[B3LYP-D4/C-PCM] transition state of neutral hydrolysis of the Ge-O bond in Ge(OH)3-OGe(OH)3 (GeO2 cluster) in aqueous solution, no further explicit waters, etchant at 1 mol/L, direct path with no adduct; at this point: Ge-O forms, Ge-O breaks and H transfer: Ge-O bond distance (bond to the leaving group) = 2.287 Å, imaginary-mode frequency ν_i (magnitude) = 676 cm⁻¹, length of the partially formed Ge-O bond = 1.910 Å, bond angle between the attacking and departing groups = 66 degrees
[B3LYP-D4/C-PCM] intermediate for aqueous cleavage of the Ge-O bond in the GeH(SiH3)2-OH cluster model of SiGe by HF in the presence of H3O⁺, 3 further explicit waters, etchant at 1 mol/L, its parts already together, associative path; at this point: adduct: Ge-O bond distance (bond to the leaving group) = 2.519 Å, Ge–F bond distance (new bond) = 1.902 Å, ∠(new ligand–central atom–leaving group) = 175 degrees